When the (010) surface of BaAg [Pnma, no. 62] (9.7 Å thick) is calculated with r2SCAN, the workfunction is 2.46 eV.

We ran TASK on Mg₃SSe₂ [Cc, no. 9] (remark: doubtful) and found that its directionally averaged hole effective mass (harmonic mean) is 0.934 m0.

When K-site Li in KNaNb₂O₆ [Pm, no. 6] (1-in-4 replacement) is calculated with HSE06 (remark: doubtful: it includes the strain energy of another functional's geometry), the substitutional energy is 0.00 eV.

We ran PBEsol on Ga-site Pb (site 1 of 3) in La₂Pd₃InGa₄ [C222, no. 21] (1-in-12 replacement) and found that its substitutional energy is 0.90 eV.

When a (100) film of Pd4AgSn (about 8 Å thick (on the ordered crystal's own axes), with Ni for the outermost Pd) is calculated with PBEsol, the net magnetization is 0.03 μB/atom.

When Te-site I (site 2 of 2) in Sc₄GeTe₃ [Cmmm, no. 65] (1-in-12 replacement) is calculated with r2SCAN+SOC (remark: doubtful: it includes the strain energy of another functional's geometry), the substitutional energy is 1.21 eV.

We ran r2SCAN on AgCuF6 [R-3] (remark: doubtful) and found that its average electron effective mass is 2.14 m0.

When the (100) surface of B₂NP [Pmn2₁, no. 31] (7.2 Å thick) is calculated with HSE06, the ionization potential is 6.21 eV.